## SrHf(BO3)2(01-12) surface (R-3)
r²SCAN results
surface energy: 0.78 J/m²

## BeOsGe (P4/nmm), (113) slab
r²SCAN results
surface energy: 1.72 J/m²

## Sc3GaZr3O12 (R3), (21-31) surface
r²SCAN results
surface energy: 1.09 J/m²

## potassium auride (Fm-3m), (100) slab
r2SCAN+rVV10 results
surface energy: 0.22 J/m²

## orthorhombic LaInO3 (Pnma), (120) surface
r²SCAN results
surface energy: 1.31 J/m²

## AgPt<sub>4</sub>La (F-43m), (100) slab
r²SCAN results
surface energy: 1.53 J/m²

## SnNa<sub>2</sub>GeBr<sub>6</sub> (R3), (2-1-13) slab
r2SCAN+rVV10 results
surface energy: 0.22 J/m²

## nitryl fluoride (C2/c), (111) slab
r2SCAN+rVV10 results
surface energy: 0.11 J/m²

## Ag<sub>2</sub>Ba<sub>3</sub>Si<sub>2</sub>Te<sub>8</sub> (I-42d), (001) slab
r2SCAN+rVV10 results
surface energy: 0.39 J/m²

## SmHfZr<sub>4</sub>GeNbO<sub>16</sub> (P1), (001) slab
r²SCAN results
surface energy: 0.92 J/m²

## Rb2Cu2TiS4 (P42/mcm), (001) surface, another cut
r²SCAN results
remark: may be polar
surface energy: 0.96 J/m²

## hexagonal SnFe<sub>3</sub>, (11-20) slab
r²SCAN results
surface energy: 1.44 J/m²